Simulation summary

Task: estimate the HSE06 hybrid DFT result for TaNiGa (F-43m) (+2% biaxial strain in the (001) plane, other dimensions held) (remark: without LO-TO splitting).
Answer: top zone-centre optical mode 257 1/cm